{"compound": "Bi2Cl2Cu2NP", "space_group": "No. 160", "system": "at 1.5 GPa", "method": "DFT (PBE)", "average DOS within approximately ±0.2 eV of the Fermi level [states/eV per atom]": 0.636}
{"compound": "AuCu3-type In3Sc", "system": "(111)-plane biaxial strain: -1%", "method": "r2SCAN meta-GGA", "lattice parameter along the a axis [Å]": 4.480, "mass density [g/cc]": 7.194, "average nearest-neighbor distance [Å]": 3.148, "minimum distance from In to its nearest neighbors [Å]": 3.148, "longest center-to-vertex distance in the In coordination polyhedron [Å]": 3.187, "ε⊥ (normal to the (111) plane) [%]": 0.821, "measured": "unstrained In3Sc (Cu3Au type, Pm-3m): a = 4.477 Å"}